Calculated properties

According to GGA-PBE, LiSbS2 (P-3m1) (remark: doubtful) has a conduction-band effective mass of 0.26 m_0.
At the GGA-PBEsol level, ordered Cd0.8Zn0.2S0.6Se0.4 (R3m) (+2.4% biaxial (0001) strain at constant perpendicular cell length) shows a conduction-band effective mass of 0.08 m_0.
According to GGA-PBEsol, BaAl2TiO6 (I-42m) has a conduction-band effective mass of 1.41 m_0.
According to MS2, GeTeO4 (Cmmm) has a conduction-band effective mass of 0.84 m_0.
At the GGA-PBEsol level, BiSbO4 (Cmmm) (on the lattice of BiVO4) shows a conduction-band effective mass of 0.59 m_0.
According to GGA-PBEsol, Pb4MgSnTe6 (P-3m1) (remark: doubtful) has a conduction-band effective mass of 0.19 m_0.
According to mBJ, LaSc5Al2O12 (Cm) has a conduction-band effective mass of 1.94 m_0.
According to GGA-PBE, ordered Hf0.75Ti0.25S2 (Pmm2) (remark: doubtful) has a conduction-band effective mass of 2.18 m_0.
At the optB88-vdW level, ordered In0.5Ga0.5AlO3 (R3) shows a conduction-band effective mass of 0.30 m_0.
According to GGA-PBEsol, ordered Hf0.25Zr0.5Ti0.25O2 (I-4) (uniaxially strained by +3% along [001], zero transverse strain) has a conduction-band effective mass of 2.82 m_0.
According to rev-vdW-DF2, titanic chloride (P2/c) (remark: doubtful) has a conduction-band effective mass of 3.72 m_0.
According to GFN1-xTB (tight binding), 4H-carborundum ((11-20) biaxial strain, ε = +0.8%) (remark: doubtful) has a conduction-band effective mass of 0.54 m_0. As measured, unstrained SiC (4H, P63mc) has an electron mass of 0.36 m_e (300 K).